Computed values

| Crystal | Space group | Theory | Result |
|---|---|---|---|
| Na2Li2CaP2 | R-3m | DFT (PBEsol) | Hill-averaged shear modulus GH 29.03 GPa; VRH Young's modulus 69.46 GPa; C11 90.03 GPa; C12 19.56 GPa; C13 21.07 GPa |
| SrLa2O4 | C2/m | rVV10 | Hill-averaged shear modulus GH 11.60 GPa; VRH Young's modulus 32.34 GPa; ν (Hill average) 0.394; longitudinal acoustic velocity (polycrystalline average) 3.479 km s⁻¹; polycrystalline transverse sound velocity 1.455 km s⁻¹ |